First-principles data

formula; space group; system; theory; longest center-to-vertex distance in the Ge coordination polyhedron [Å]; ΔV/V [%]
orthorhombic PbGe2Si5; Pmm2, orthorhombic; at 8 GPa; r2SCAN meta-GGA; 2.357; -8.270